## ScTaO4 (C2/c)
PET-OMat-S (machine-learned potential) results
atomic volume: 11.3 Å3/atom

## Ba2TiSnO6 (Fm-3m)
DFT (PBEsol) results
remark: without LO-TO splitting
highest Γ-point phonon frequency: 746 cm^-1